We ran r²SCAN on TbAsS [Pnma] and found that its energy of formation is -1.82 eV per atom.